Simulation summary

| Formula | Space group | Theory | Result | lab value |
|---|---|---|---|---|
| Cs3ScBi2 | Ibam | r2SCAN+rVV10 shifted to the HSE06 gap | zero-frequency electronic refractive index 2.63; ε∞ 6.94; n at 589 nm 3.52; double refraction at long wavelengths 0.204; birefringence Δn at 589 nm 0.543; direct-transition absorption onset at α = 1 × 10⁴ cm⁻¹ 1.44 eV | - |
| Na3LiFeH6 | R-3m | r2SCAN shifted to the HSE06 gap | zero-frequency electronic refractive index 1.70; ε∞ 2.90; n at 589 nm 1.74; double refraction at long wavelengths 0.016; birefringence Δn at 589 nm 0.019; constringence 24 | - |
| Ba₂Mg₂GeSi | P6̄m2 | r2SCAN shifted to the HSE06 gap | zero-frequency electronic refractive index 4.19; ε∞ 17.6; n at 589 nm 3.18; double refraction at long wavelengths 0.027; birefringence Δn at 589 nm 0.311; direct-transition absorption onset at α = 1 × 10⁴ cm⁻¹ 0.51 eV | - |
| Rb₂LiYF₆ | Fm3̄m | r2SCAN shifted to the HSE06 gap | zero-frequency electronic refractive index 1.47; ε∞ 2.16; n at 589 nm 1.48; constringence 100; direct-transition absorption onset at α = 1 × 10⁴ cm⁻¹ 9.52 eV; theoretical blueshift of the absorption onset from the bandgap 0.17 eV | - |
| NaNbN2 | R-3m | r2SCAN shifted to the HSE06 gap | zero-frequency electronic refractive index 2.94; ε∞ 8.62; n at 589 nm 3.55; double refraction at long wavelengths 0.752; birefringence Δn at 589 nm 1.304; direct-transition absorption onset at α = 1 × 10⁴ cm⁻¹ 2.22 eV | - |
| Ba₄CdRu₃O₁₂ | C2/m | r2SCAN shifted to the HSE06 gap | zero-frequency electronic refractive index 2.42; ε∞ 5.87; n at 589 nm 2.94; double refraction at long wavelengths 0.424; birefringence Δn at 589 nm 1.273; direct-transition absorption onset at α = 1 × 10⁴ cm⁻¹ 1.80 eV | - |
| Tl₃Y₂NpTe₆ | C2/m | r2SCAN+rVV10 shifted to the HSE06 gap | zero-frequency electronic refractive index 2.96; ε∞ 8.74; n at 589 nm 3.74; double refraction at long wavelengths 0.014; birefringence Δn at 589 nm 0.622; direct-transition absorption onset at α = 1 × 10⁴ cm⁻¹ 2.08 eV | - |
| CsPbInCl₆ | P312 | r2SCAN+rVV10 shifted to the HSE06 gap | zero-frequency electronic refractive index 1.73; ε∞ 2.98; n at 589 nm 1.76; double refraction at long wavelengths 0.034; birefringence Δn at 589 nm 0.038; constringence 29 | - |
| scheelite-type LiYMo₂O₈ | I4̄ | r2SCAN shifted to the HSE06 gap | zero-frequency electronic refractive index 2.13; ε∞ 4.52; n at 589 nm 2.19; double refraction at long wavelengths 0.075; birefringence Δn at 589 nm 0.081; constringence 27 | - |
| RbAgNiF6 | P312 | r2SCAN+U shifted to the HSE06 gap | zero-frequency electronic refractive index 1.67; ε∞ 2.80; n at 589 nm 1.84; double refraction at long wavelengths 0.160; birefringence Δn at 589 nm 0.308; direct-transition absorption onset at α = 1 × 10⁴ cm⁻¹ 2.47 eV | - |
| NaEuIrH₆ | F4̄3m | r2SCAN shifted to the HSE06 gap | zero-frequency electronic refractive index 2.15; ε∞ 4.63; n at 589 nm 2.43; direct-transition absorption onset at α = 1 × 10⁴ cm⁻¹ 1.89 eV; theoretical blueshift of the absorption onset from the bandgap 0.01 eV; direct-transition absorption onset at α = 10 × 10⁴ cm⁻¹ 1.93 eV | - |
| TlBa₂(OH)₇ | C2/c | r2SCAN shifted to the HSE06 gap | zero-frequency electronic refractive index 1.72; ε∞ 2.97; n at 589 nm 1.75; double refraction at long wavelengths 0.025; birefringence Δn at 589 nm 0.026; constringence 37 | - |
| C13H19NO3 | P21 | r2SCAN+rVV10 shifted to the HSE06 gap | zero-frequency electronic refractive index 1.69; ε∞ 2.84; n at 589 nm 1.71; double refraction at long wavelengths 0.152; birefringence Δn at 589 nm 0.173; constringence 34 | - |
| Ra₂GdNpO₆ | Fm3̄m | r2SCAN shifted to the HSE06 gap | zero-frequency electronic refractive index 2.00; ε∞ 3.98; n at 589 nm 2.03; constringence 36; direct-transition absorption onset at α = 1 × 10⁴ cm⁻¹ 3.52 eV; theoretical blueshift of the absorption onset from the bandgap 0.45 eV | - |
| Al2Si2O5(OH)4 | Cc | r2SCAN+rVV10 shifted to the HSE06 gap | zero-frequency electronic refractive index 1.55; ε∞ 2.40; n at 589 nm 1.56; double refraction at long wavelengths 0.032; birefringence Δn at 589 nm 0.032; constringence 90 | refractive index = 1.56 (dickite, at 589 nm, anisotropic crystal), size of the birefringence = 0.006 (nacrite) |
| Rb₃Mn₂Cl₄F₃ | Imm2 | r2SCAN+U shifted to the HSE06 gap | zero-frequency electronic refractive index 1.61; ε∞ 2.60; n at 589 nm 1.63; double refraction at long wavelengths 0.057; birefringence Δn at 589 nm 0.062; constringence 51 | - |